Relaxed structures from a DFT study of these cases:
- an O vacancy with added 2 H near the interface of amorphous ZrO2 on amorphous Al2O3
- an O vacancy near the interface of amorphous ZrO2 on amorphous Al2O3

They can include metastable forms and reference structures, such as a clean host or a free molecule. Learned potentials proposed many of the starting structures, and made any amorphous part.

A periodic cell (Al52H2O157Zr40, charge +1, net moment 1 μB), relaxed in r2SCAN:
251
Lattice="11 0 0 0 11 0 0 0 23.5601" pbc="T T T"
O 0.685 4.513 0.13
Al 3.254 7.138 0.093
Zr 10.998 6.562 0.151
Zr 4.604 2.257 0.428
Zr 1.098 9.467 0.38
O 9.593 3.094 0.512
O 3.702 5.411 0.548
O 7.067 7.267 0.468
O 2.296 0.15 0.57
Zr 8.116 1.787 0.834
O 10.082 8.287 1.046
Zr 4.466 9.985 1.044
Zr 8.024 8.911 1.08
O 1.649 7.55 1.264
O 4.362 7.771 1.416
O 8.586 10.932 1.415
O 7.415 4.995 1.581
O 0.831 1.939 1.656
O 6.296 9.817 1.767
Zr 5.33 5.785 1.873
O 4.33 1.069 1.988
O 4.982 3.665 1.998
O 10.206 5.865 2.105
Zr 10.986 3.804 2.152
O 0.749 9.803 2.388
O 6.952 1.614 2.598
O 3.317 9.866 2.706
Zr 2.061 0.589 2.762
O 1.616 4.316 3.039
Zr 10.639 8.034 3.053
O 8.485 8.938 3.124
Zr 2.968 7.926 3.257
Zr 8.267 5.339 3.398
O 3.932 6.137 3.373
O 6.635 6.712 3.358
Zr 7.399 10.774 3.457
Zr 5.168 2.374 3.59
O 9.472 3.592 3.562
O 1.25 7.042 3.906
O 3.301 1.547 4.127
O 9.048 0.723 4.211
O 6.923 3.92 4.213
O 0.951 0.742 4.45
O 9.38 6.949 4.388
O 6.032 9.577 4.472
Zr 2.642 4.988 4.588
O 4.377 3.888 4.696
Zr 7.439 7.941 4.876
Zr 8.346 2.498 5.018
O 10.9 8.948 4.958
O 6.458 1.443 5.154
O 3.413 8.41 5.164
Zr 10.396 10.815 5.519
O 1.778 3.385 5.612
O 7.514 5.971 5.681
O 8.465 9.643 5.655
Zr 2.315 1.407 5.965
Zr 5.793 4.765 5.971
Zr 10.88 7.134 6.06
O 1.573 5.901 6.153
Zr 4.758 9.468 6.164
O 10.041 1.965 6.277
O 10.171 5.153 6.271
O 4.119 0.443 6.376
O 4.14 5.938 6.375
O 7.692 3.445 6.715
O 6.48 8.316 6.667
O 1.273 10.853 6.754
O 4.862 3.314 7.218
Zr 0.724 4.103 7.192
Zr 5.773 1.469 7.42
O 1.083 8.082 7.445
Zr 8.483 5.228 7.519
O 7.788 0.805 7.618
Zr 2.865 6.9 7.628
Zr 7.803 9.693 7.583
O 9.915 10.45 7.587
O 9.376 7.303 7.652
O 1.628 2.319 7.913
O 6.425 5.363 7.947
O 5.827 10.383 7.942
O 3.749 8.743 7.968
Zr 9.547 1.607 8.247
O 10.021 3.712 8.415
Zr 0.746 9.872 8.44
O 1.494 5.45 8.538
O 4.13 1.091 9.048
Zr 5.145 4.304 9.063
O 6.254 2.482 9.175
O 3.99 6.066 9.331
O 0.004 0.747 9.52
O 8.385 9.236 9.501
Zr 4.327 10.067 9.534
O 8.622 5.554 9.552
O 2.211 10.491 9.745
Zr 2.22 1.78 9.821
O 3.259 3.642 9.819
Zr 9.483 7.419 9.879
O 8.938 2.174 10.129
O 0.053 8.73 10.054
O 5.75 8.511 10.178
O 2.272 7.422 10.346
Zr 2.112 5.304 10.459
O 0.848 3.648 10.625
Zr 9.651 4.04 10.592
O 5.844 10.921 10.773
Zr 5.485 1.849 10.937
H 6.148 6.262 10.941
Zr 4.333 7.316 11.017
O 5.631 4.05 11.08
O 10.71 6.057 11.062
Zr 7.287 9.562 11.198
O 3.632 9.22 11.443
Zr 10.157 0.837 11.457
O 3.619 1.575 11.494
O 8.374 7.695 11.565
Zr 1.538 8.988 11.591
H 6.217 6.522 11.743
O 1.246 1.4 11.793
O 8.238 0.265 11.929
O 8.376 4.502 12.159
O 3.295 5.911 12.194
O 10.173 2.717 12.277
O 10.892 10.079 12.324
Al 0.88 3.144 12.373
Al 6.731 4.004 12.395
O 6.623 2.248 12.66
Al 10.854 6.281 12.836
Al 2.707 1.22 12.961
O 1.18 7.47 13.025
O 0.727 4.779 13.174
Al 7.725 7.337 13.219
O 7.101 9.055 13.2
O 2.065 10.464 13.397
Al 8.044 1.374 13.463
O 2.202 2.887 13.562
O 9.235 6.351 13.727
Al 2.796 6.592 13.8
O 4.194 0.664 13.907
O 9.752 0.754 13.875
O 6.712 4.779 13.974
O 3.556 8.207 14.144
Al 0.264 10.685 14.055
Al 8.517 4.63 14.176
O 8.597 2.863 14.449
Al 3.511 9.999 14.402
O 6.978 0.494 14.633
O 4.428 5.949 14.668
Al 1.522 4.069 14.83
Al 6.896 9.722 14.813
O 6.827 7.32 14.932
Al 5.422 1.279 14.977
O 0.814 1.199 15.065
Al 10.173 2.139 15.06
Al 5.493 4.727 15.248
O 1.979 5.806 15.239
Al 4.938 7.606 15.192
O 10.788 3.873 15.438
O 5.207 9.545 15.388
O 10.788 9.659 15.413
O 5.263 2.98 15.462
O 8.217 9.225 15.866
O 8.425 5.243 15.985
O 2.946 10.687 15.951
Al 2.129 1.284 16.235
O 2.338 3.149 16.177
Al 8.207 7.37 16.157
O 9.974 7.109 16.425
O 9.632 1.26 16.509
Al 9.336 10.459 16.544
Al 10.223 5.2 16.612
Al 0.057 8.482 16.701
O 5.177 0.899 16.784
O 4.399 7.505 16.872
Al 2.203 6.226 16.983
O 5.867 4.886 17.062
Al 4.33 10.298 17.094
Al 5.484 2.594 17.241
O 1.633 7.917 17.327
O 7.232 2.846 17.541
Al 7.659 4.649 17.517
O 0.688 5.491 17.539
O 7.36 7.224 17.719
O 8.008 0.02 17.822
Al 8.524 1.69 17.771
O 10.34 9.726 17.828
O 2.495 1.503 17.934
Al 2.525 3.358 17.956
O 3.191 5.187 18.035
O 9.549 4.348 18.092
Al 5.646 7.758 18.052
O 5.608 9.529 18.173
O 3.037 10.071 18.398
O 4.393 3.158 18.552
Al 4.892 5.041 18.625
Al 2.161 8.657 18.861
Al 7.009 10.221 18.982
O 1.148 3.537 19.12
Al 0.139 5.05 19.229
O 7.601 5.12 19.249
O 9.124 2.075 19.35
O 5.317 6.648 19.361
Al 10.688 10.378 19.441
Al 2.665 0.493 19.468
Al 8.009 6.935 19.484
O 9.745 6.827 19.65
O 0.845 0.634 19.751
Al 8.799 3.852 19.791
O 7.675 8.808 19.76
O 0.693 8.984 19.817
O 1.137 6.243 20.144
O 3.052 7.925 20.162
O 6.682 0.453 20.269
Al 0.973 2.314 20.392
O 5.3 4.463 20.41
O 2.731 2.011 20.458
Al 3.95 3.232 20.585
Al 0.015 7.55 20.587
O 9.419 10.785 20.569
Al 8.247 1.303 20.738
O 10.249 4.252 20.733
O 3.725 10.641 20.773
Al 2.683 6.319 21.014
O 7.818 3.067 21.072
Al 5.682 6.083 21.185
O 7.26 6.914 21.203
O 2.954 4.532 21.347
Al 3.942 8.88 21.398
Al 5.255 0.29 21.452
Al 7.224 8.645 21.472
O 5.046 2.237 21.583
O 5.648 9.363 21.687
Al 6.356 3.456 21.869
O 4.298 6.958 21.946
O 0.407 2.409 22.09
O 0.03 8.07 22.285
Al 9.492 10.626 22.33
O 8.432 1.012 22.495
Al 10.308 3.854 22.552
O 6.312 5.062 22.605
O 8.381 9.291 22.614
O 1.917 6.359 22.652
O 9.37 5.497 22.933
O 3.085 8.928 23.043
Al 2.45 4.548 23.117
O 0.034 10.959 23.065
O 5.08 0.356 23.223
O 2.724 2.774 23.427
Al 1.235 1.53 23.486
O 6.558 2.694 23.513
Al 7.7 5.712 23.504

A periodic cell (Al52H2O157Zr40, charge +2), relaxed in r2SCAN:
251
Lattice="11 0 0 0 11 0 0 0 23.5601" pbc="T T T"
O 0.679 4.51 0.141
Al 3.252 7.136 0.108
Zr 10.991 6.561 0.156
Zr 4.596 2.245 0.427
Zr 1.096 9.465 0.381
O 9.589 3.09 0.524
O 7.046 7.264 0.478
O 2.297 0.146 0.584
O 3.7 5.41 0.567
Zr 8.112 1.783 0.841
O 10.074 8.288 1.047
Zr 8.014 8.906 1.075
Zr 4.463 9.98 1.065
O 1.631 7.553 1.293
O 4.351 7.768 1.441
O 8.575 10.927 1.431
O 7.413 4.998 1.571
O 0.83 1.935 1.664
O 6.294 9.813 1.78
Zr 5.334 5.779 1.873
O 4.329 1.061 1.997
O 4.979 3.656 2.006
Zr 10.992 3.793 2.149
O 10.193 5.861 2.112
O 0.74 9.82 2.393
O 6.963 1.609 2.633
O 3.318 9.858 2.745
Zr 2.065 0.586 2.767
O 1.623 4.314 3.043
Zr 10.646 8.054 3.045
O 8.492 8.931 3.123
Zr 2.978 7.92 3.285
Zr 8.295 5.351 3.363
O 3.946 6.132 3.398
O 6.647 6.713 3.365
Zr 7.429 10.76 3.465
Zr 5.176 2.365 3.585
O 9.483 3.603 3.564
O 1.246 7.062 3.931
O 3.318 1.538 4.142
O 9.072 0.751 4.182
O 6.936 3.926 4.194
O 9.39 6.959 4.39
O 0.963 0.764 4.458
O 6.025 9.566 4.461
Zr 2.653 4.968 4.583
O 4.395 3.882 4.704
Zr 7.454 7.939 4.868
Zr 8.35 2.507 5
O 10.889 8.969 4.96
O 6.464 1.453 5.209
O 3.436 8.35 5.227
Zr 10.403 10.843 5.504
O 1.779 3.383 5.626
O 8.435 9.718 5.625
O 7.522 5.98 5.685
Zr 5.847 4.743 5.941
Zr 2.34 1.415 5.972
Zr 10.905 7.15 6.039
O 1.598 5.906 6.146
Zr 4.789 9.478 6.149
O 10.015 1.966 6.273
O 10.192 5.171 6.281
O 4.15 0.456 6.408
O 4.168 5.872 6.461
O 7.659 3.461 6.703
O 6.501 8.326 6.665
O 1.29 10.871 6.756
O 4.839 3.282 7.206
Zr 0.742 4.125 7.198
Zr 5.804 1.477 7.434
O 1.1 8.093 7.441
Zr 8.493 5.251 7.508
Zr 2.895 6.923 7.597
O 9.369 7.348 7.619
Zr 7.828 9.7 7.575
O 9.928 10.463 7.576
O 7.785 0.827 7.722
O 1.64 2.336 7.935
O 6.428 5.354 7.949
O 5.845 10.383 7.945
O 3.768 8.753 7.976
Zr 9.583 1.607 8.254
O 10.028 3.717 8.405
Zr 0.762 9.886 8.435
O 1.545 5.476 8.536
Zr 5.048 4.325 8.946
O 4.197 1.119 9.081
O 6.234 2.669 9.3
O 4.037 6.137 9.409
O 0.027 0.749 9.534
O 8.654 5.588 9.519
O 8.405 9.254 9.495
Zr 4.33 10.068 9.5
O 2.247 10.531 9.717
Zr 2.207 1.801 9.84
O 3.247 3.683 9.842
Zr 9.496 7.442 9.867
O 8.956 2.167 10.125
O 0.083 8.744 10.057
O 5.768 8.455 10.204
O 2.278 7.43 10.436
Zr 2.06 5.351 10.474
O 0.848 3.646 10.622
Zr 9.641 4.05 10.572
O 5.823 10.89 10.784
Zr 5.473 1.788 10.937
O 10.737 6.056 11.05
Zr 4.353 7.369 11.081
Zr 7.324 9.556 11.207
O 5.401 4.297 11.29
O 3.635 9.226 11.435
Zr 10.148 0.86 11.467
O 3.609 1.636 11.518
O 8.404 7.711 11.549
Zr 1.516 8.996 11.632
H 4.592 4.667 11.738
O 1.236 1.406 11.809
O 8.216 0.281 11.92
O 8.319 4.53 12.044
O 3.346 5.82 12.203
O 10.159 2.746 12.278
O 10.871 10.083 12.33
Al 0.869 3.161 12.378
Al 6.731 4.057 12.435
H 6.098 6.75 12.352
O 6.628 2.301 12.585
Al 10.817 6.28 12.839
Al 2.69 1.231 12.982
O 1.176 7.452 13.031
Al 7.573 7.252 13.129
O 0.728 4.796 13.173
O 7.071 9.037 13.174
O 2.057 10.45 13.394
Al 8.022 1.389 13.45
O 2.188 2.9 13.572
O 9.178 6.307 13.696
Al 2.795 6.55 13.809
O 4.177 0.665 13.907
O 9.737 0.768 13.856
O 6.73 4.76 14.028
O 3.584 8.177 14.079
Al 0.241 10.687 14.062
Al 8.524 4.637 14.263
O 8.58 2.866 14.434
Al 3.511 9.984 14.399
O 6.944 0.496 14.592
O 4.417 5.918 14.677
Al 1.499 4.07 14.847
Al 6.88 9.709 14.784
O 6.796 7.321 14.934
Al 5.391 1.252 15.012
O 0.799 1.198 15.059
Al 10.154 2.139 15.057
Al 4.937 7.586 15.186
Al 5.485 4.709 15.283
O 1.968 5.802 15.251
O 10.749 3.891 15.43
O 5.184 9.545 15.369
O 10.768 9.663 15.415
O 5.249 2.961 15.482
O 8.19 9.236 15.859
O 2.932 10.676 15.947
O 8.412 5.247 16.019
Al 8.185 7.384 16.144
Al 2.107 1.272 16.245
O 2.302 3.141 16.188
O 9.957 7.114 16.412
O 9.607 1.262 16.501
Al 10.208 5.215 16.638
Al 9.31 10.458 16.554
Al 0.042 8.485 16.705
O 5.166 0.88 16.806
O 4.381 7.506 16.863
Al 2.192 6.227 16.996
O 5.855 4.885 17.081
Al 4.308 10.28 17.105
Al 5.475 2.577 17.265
O 1.619 7.918 17.332
Al 7.643 4.654 17.546
O 7.221 2.846 17.555
O 0.675 5.495 17.553
O 7.35 7.218 17.718
O 7.994 0.022 17.83
Al 8.516 1.692 17.783
O 10.323 9.726 17.831
O 2.485 1.494 17.939
Al 2.512 3.349 17.966
O 3.177 5.18 18.04
Al 5.633 7.746 18.048
O 9.539 4.349 18.11
O 5.595 9.517 18.171
O 3.021 10.064 18.406
O 4.378 3.149 18.562
Al 4.873 5.032 18.64
Al 2.146 8.652 18.871
Al 6.992 10.216 18.985
O 1.137 3.533 19.129
Al 0.129 5.044 19.245
O 7.59 5.12 19.274
O 9.116 2.072 19.36
O 5.304 6.643 19.365
Al 10.674 10.375 19.444
Al 2.652 0.487 19.479
Al 7.998 6.936 19.492
O 9.734 6.826 19.659
O 0.832 0.63 19.758
Al 8.79 3.849 19.808
O 7.66 8.804 19.763
O 0.677 8.981 19.821
O 1.123 6.238 20.163
O 3.037 7.92 20.174
O 6.669 0.448 20.277
Al 0.96 2.309 20.401
O 5.284 4.457 20.418
O 2.718 2.006 20.467
Al 3.934 3.227 20.602
Al 0.003 7.549 20.595
O 9.407 10.78 20.575
Al 8.236 1.296 20.747
O 10.241 4.246 20.747
O 3.711 10.635 20.784
Al 2.671 6.317 21.03
O 7.808 3.059 21.085
Al 5.67 6.08 21.189
O 7.25 6.913 21.218
O 2.942 4.53 21.364
Al 3.931 8.874 21.408
Al 5.244 0.28 21.46
Al 7.213 8.646 21.474
O 5.031 2.233 21.603
O 5.637 9.36 21.695
Al 6.345 3.451 21.878
O 4.288 6.955 21.957
O 0.4 2.405 22.101
O 0.03 8.072 22.294
Al 9.491 10.621 22.334
O 8.428 1.006 22.507
Al 10.302 3.849 22.561
O 6.297 5.057 22.61
O 8.374 9.287 22.618
O 1.912 6.359 22.674
O 9.365 5.498 22.94
Al 2.445 4.546 23.132
O 3.08 8.923 23.061
O 0.031 10.957 23.073
O 5.073 0.345 23.235
O 2.717 2.772 23.439
Al 1.23 1.524 23.491
O 6.551 2.688 23.527
Al 7.69 5.72 23.488

A periodic cell (Al52H2O157Zr40), relaxed in r2SCAN:
251
Lattice="11 0 0 0 11 0 0 0 23.5601" pbc="T T T"
O 0.704 4.516 0.135
Al 3.269 7.138 0.097
Zr 0.013 6.569 0.161
Zr 4.624 2.252 0.429
O 7.095 7.281 0.44
Zr 1.114 9.474 0.388
O 9.61 3.102 0.517
O 3.72 5.409 0.545
O 2.309 0.155 0.562
Zr 8.135 1.785 0.819
O 10.111 8.296 1.047
Zr 4.496 9.978 1.046
Zr 8.045 8.922 1.085
O 1.673 7.555 1.26
O 4.389 7.762 1.413
O 8.633 10.929 1.362
O 7.428 5.001 1.57
O 0.855 1.948 1.656
O 6.326 9.831 1.761
Zr 5.348 5.772 1.876
O 4.336 1.059 1.983
O 4.995 3.654 1.993
O 10.221 5.871 2.103
Zr 0.014 3.81 2.162
O 0.758 9.823 2.388
O 6.956 1.603 2.527
O 3.323 9.856 2.684
Zr 2.084 0.591 2.761
O 1.636 4.324 3.06
Zr 10.65 8.055 3.063
O 8.523 8.95 3.121
O 6.666 6.728 3.335
Zr 2.995 7.916 3.254
Zr 8.293 5.354 3.389
O 3.96 6.118 3.376
Zr 7.438 10.801 3.488
Zr 5.204 2.346 3.581
O 9.499 3.611 3.56
O 1.262 7.073 3.911
O 9.131 0.765 4.118
O 3.338 1.519 4.133
O 6.938 3.91 4.179
O 0.981 0.767 4.448
O 9.4 6.956 4.387
O 6.052 9.546 4.419
Zr 2.689 4.971 4.615
O 4.409 3.849 4.7
Zr 7.46 7.959 4.856
O 6.56 1.358 5.026
Zr 8.366 2.497 4.988
O 10.889 8.964 4.973
O 3.468 8.423 5.121
Zr 10.411 10.851 5.501
O 1.795 3.389 5.632
O 8.431 9.77 5.603
O 7.525 5.976 5.656
Zr 2.344 1.421 5.976
Zr 5.848 4.729 5.953
Zr 10.918 7.148 6.068
Zr 4.803 9.517 6.123
O 1.618 5.909 6.151
O 10.005 1.944 6.263
O 10.206 5.165 6.277
O 4.168 0.5 6.404
O 4.175 5.877 6.381
O 6.528 8.342 6.647
O 7.684 3.47 6.677
O 1.282 10.885 6.756
O 4.841 3.278 7.223
Zr 0.756 4.137 7.223
O 1.121 8.099 7.444
Zr 8.494 5.246 7.5
Zr 5.713 1.453 7.629
Zr 2.93 6.916 7.617
O 9.385 7.329 7.609
Zr 7.822 9.738 7.567
O 9.914 10.484 7.571
O 7.75 0.862 7.75
O 3.789 8.747 7.807
O 1.635 2.333 7.932
O 6.418 5.344 7.939
O 5.84 10.363 7.946
Zr 9.575 1.61 8.253
O 10.023 3.718 8.401
O 1.452 5.524 8.548
Zr 0.765 9.874 8.451
Zr 5.011 4.341 8.978
O 4.165 1.11 9.113
O 6.206 2.674 9.368
O 3.97 6.098 9.394
O 0.03 0.755 9.53
O 8.634 5.579 9.52
O 8.397 9.255 9.475
Zr 4.372 9.824 9.546
Zr 2.23 1.762 9.834
O 3.207 3.661 9.824
O 2.229 10.447 9.76
Zr 9.493 7.443 9.872
O 0.038 8.762 10.046
O 8.951 2.175 10.119
O 5.845 8.443 10.25
Zr 2.029 5.365 10.476
O 2.158 7.418 10.535
O 0.801 3.668 10.646
Zr 9.623 4.057 10.584
O 5.832 10.88 10.769
Zr 5.433 1.749 10.981
O 10.684 6.059 11.084
Zr 4.311 7.406 11.085
Zr 7.341 9.569 11.204
O 5.33 4.326 11.324
Zr 10.149 0.854 11.458
O 3.574 1.667 11.555
O 8.444 7.748 11.564
Zr 1.53 9.017 11.631
O 3.63 9.257 11.64
O 1.215 1.41 11.814
H 4.524 4.709 11.774
O 8.212 0.313 11.93
O 8.299 4.517 12.096
O 3.227 5.806 12.23
O 10.126 2.727 12.29
O 10.848 10.091 12.338
Al 0.833 3.169 12.386
Al 6.678 4.086 12.438
H 6.193 6.666 12.356
O 6.6 2.32 12.609
Al 10.793 6.298 12.863
Al 2.652 1.237 12.999
Al 7.57 7.259 13.111
O 1.124 7.474 13.108
O 0.637 4.78 13.226
O 7.062 9.039 13.176
O 2.013 10.48 13.437
Al 8.018 1.407 13.451
O 2.148 2.904 13.586
O 9.145 6.326 13.72
Al 2.725 6.573 13.81
O 4.158 0.673 13.914
O 9.717 0.761 13.892
O 6.697 4.729 14.059
Al 0.22 10.688 14.066
Al 8.491 4.636 14.228
O 3.519 8.171 14.176
Al 3.486 9.981 14.383
O 8.577 2.87 14.457
O 6.935 0.496 14.594
O 4.388 5.91 14.697
Al 6.869 9.701 14.783
Al 1.471 4.068 14.855
Al 5.381 1.246 15.012
O 6.767 7.33 14.951
O 0.784 1.2 15.086
Al 10.145 2.136 15.075
Al 4.908 7.574 15.198
Al 5.452 4.7 15.292
O 1.941 5.791 15.267
O 5.176 9.551 15.378
O 10.755 9.665 15.427
O 5.223 2.95 15.505
O 10.752 3.863 15.487
O 8.184 9.231 15.86
O 8.406 5.245 16.017
O 2.933 10.682 15.95
Al 8.177 7.37 16.125
Al 2.107 1.272 16.244
O 2.307 3.142 16.192
O 9.951 7.109 16.417
O 9.605 1.254 16.517
Al 9.309 10.451 16.546
Al 10.202 5.207 16.637
Al 0.034 8.479 16.702
O 5.171 0.869 16.817
O 4.372 7.507 16.885
Al 2.182 6.222 16.996
O 5.848 4.882 17.088
Al 4.315 10.264 17.086
Al 5.469 2.563 17.274
O 1.612 7.915 17.331
Al 7.636 4.652 17.538
O 7.215 2.842 17.568
O 0.665 5.5 17.565
O 7.355 7.218 17.717
O 7.987 0.018 17.827
Al 8.509 1.685 17.783
O 10.314 9.717 17.835
O 2.485 1.494 17.941
Al 2.507 3.348 17.964
O 3.172 5.178 18.045
Al 5.641 7.741 18.048
O 9.535 4.345 18.111
O 5.597 9.509 18.177
O 3.026 10.061 18.399
O 4.374 3.147 18.569
Al 4.87 5.034 18.639
Al 2.152 8.649 18.862
Al 6.995 10.208 18.982
O 1.135 3.531 19.131
Al 0.127 5.047 19.248
O 7.594 5.125 19.266
O 9.136 2.066 19.351
O 5.306 6.64 19.363
Al 10.678 10.37 19.441
Al 2.66 0.483 19.471
Al 8.011 6.939 19.48
O 9.748 6.82 19.654
O 0.84 0.622 19.754
Al 8.794 3.846 19.795
O 7.68 8.807 19.761
O 0.686 8.977 19.816
O 1.133 6.236 20.159
O 3.045 7.922 20.165
O 6.677 0.447 20.264
Al 0.966 2.302 20.397
O 5.291 4.458 20.414
O 2.723 2 20.464
Al 3.941 3.222 20.59
Al 0.014 7.546 20.595
O 9.418 10.778 20.572
Al 8.246 1.292 20.729
O 10.239 4.246 20.745
O 3.727 10.634 20.77
O 7.796 3.052 21.045
Al 2.686 6.316 21.019
Al 5.689 6.08 21.18
O 7.264 6.915 21.195
O 2.95 4.528 21.346
Al 5.256 0.286 21.449
Al 3.948 8.873 21.398
Al 7.234 8.642 21.478
O 5.042 2.23 21.578
O 5.654 9.359 21.678
Al 6.352 3.454 21.861
O 4.306 6.954 21.94
O 0.418 2.414 22.096
O 0.04 8.068 22.287
Al 9.5 10.631 22.339
O 8.444 1.022 22.478
Al 10.323 3.86 22.565
O 6.328 5.062 22.594
O 8.394 9.291 22.609
O 1.931 6.359 22.657
O 9.387 5.503 22.934
O 3.103 8.927 23.043
Al 2.464 4.548 23.121
O 0.053 10.959 23.052
O 5.095 0.351 23.218
O 2.743 2.776 23.424
Al 1.251 1.532 23.487
O 6.568 2.694 23.494
Al 7.714 5.718 23.496
